1. interstitial C near the interface of SiO₂ on the polar faces of 4H-SiC, 0.9 Å into the amorphous SiO2 from interface 1, the Si face, (0001), of 4H-SiC against SiO2, bonded to 1 C + 1 O + 1 Si at charge +2, bonded to 1 C + 2 Si at charge -2: HSE06 (remark: one site in one model; the defect moves or rebonds away from this site; this method missed its lab check; includes rebonding) vertical transition level for charge -1 to 0 above the VBM of 4H-SiC 0.95 eV, Franck-Condon relaxation energy in charge state 0 after the vertical transition from -1 1.38 eV, mass-weighted atomic displacement on charge capture or emission, ΔQ (0/-1) 11.8 amu^½ Å
2. •C≡Si3 defect near the Al₂O₃/4H-SiC(0001) interface, at a depth of 1.1 Å in 4H-SiC, measured from interface 2 between its C face (000-1) and Al₂O₃: HSE06 (remark: one site in one model; one charge is only metastable; this method failed its lab check) vertical transition level for charge +1 to 0 above the VBM of 4H-SiC 0.37 eV, Franck-Condon relaxation energy in charge state 0 after the vertical transition from +1 0.49 eV, mass-weighted atomic displacement on charge capture or emission, ΔQ (+1/0) 1.2 amu^½ Å